Computed values

Crystal, Symmetry, Case, Theory, Remark, Result
isolated neutral Be–Ag diatomic system, -, "lowest state found, head-on (180° c.m. scattering), c.m. energies", scalar-relativistic ωB97M-V, not checked against measurements, minimum approach distance at an energy of 1 eV 1.646 Å; minimum approach distance at an energy of 3 eV 1.496 Å; minimum approach distance at an energy of 10 eV 1.258 Å; minimum approach distance at an energy of 30 eV 1.022 Å; minimum approach distance at an energy of 100 eV 0.778 Å; minimum approach distance at an energy of 300 eV 0.558 Å
a single Cu adatom on Ru(0001) with Ni in a quarter of its top layer, -, -, r2SCAN+rVV10, this method missed its lab check on metal adatoms; the added element's arrangement is assumed, adsorption energy referenced to the isolated gas-phase atom (negative if bound) -3.560 eV
OH adsorbed on the clean Mo(110) surface, -, "molecular adsorption, coverage 0.89 nm⁻²", RPA@PBEsol//r2SCAN+rVV10, not checked against measurements, "electronic adsorption energy ΔE_ads, exothermic negative -4.07 eV"
the gas-phase reaction MgCl(NHMe) → MgCl + NHMe, -, -, CCSD(T)//PBE0-D3(BJ), not checked against measurements, "bond dissociation enthalpy, ΔH_298 309.4 kJ mol⁻¹"
hexagonal Ir6Sn5B2, "P-62m, #189", crystal structure from r2SCAN, r2SCAN + Boltzmann transport with a constant mean free path, "this method missed its lab check; the bands' parts of the mean Hall coefficient nearly cancel, so unequal scattering could change even its sign", "nH(295 K) from the magnitude of the mean Hall coefficient 3.99 ×10²² cm⁻³; μ_Hall/ℓ (T = 295 K, MFP ℓ in nm) 0.544 cm²/(V s)"
zinc-blende SiGe, -, "interstitial vanadium atom, atomically ordered alloy, net magnetization 2 μB/cell (q = +1), 1 μB/cell (q = 0), metastable structure at q = +1", HSE06, a lower electronic state was found; the spin is unsure; such energies were too low in their lab check, "vertical photoluminescence energy for electron capture at charge +1 0.08 eV; E_opt (vertical), electron photoionization to the conduction band from charge 0 0.29 eV; classical (Franck-Condon) emission energy for radiative hole capture at charge 0 0.80 eV; vertical photoionization energy for hole emission from charge state +1 1.01 eV"
F-43m GaAs host with cadmium incorporated at 3.12% of the gallium lattice positions (6.9×10²⁰ cm⁻³), -, "regularly spaced neutral dopants, constrained to the pristine r2SCAN cell, no SO coupling", HSE06 on r2SCAN geometries, not checked against measurements, "rigid-band Fermi energy measured downward from the valence band edge of the dopant-free host at matched hole density 0.228 eV; DOS at the Fermi level in the rigid-band approximation (undoped host, same hole density) 4.7e+21 per eV per cm³"
monoclinic HfO2, "P2_1/c, #14", "vacancy–In defect pair (Va_O–In_Hf), O site with 3 Hf ligands, mean bond length 2.08 Å, net spin moment 1 μB when the charge is 0 and 0 μB when it is -1", DD-r2SCAN + one-dimensional multiphonon theory with HSE06 coupling, "one charge is never the lowest (negative U); one vibration describes it poorly; depends on where the coupling is taken; such values missed their lab check badly, and real capture can be far faster", "direct NMP electron capture cross section, 300 K, charge state 0 6.8e-19 cm²"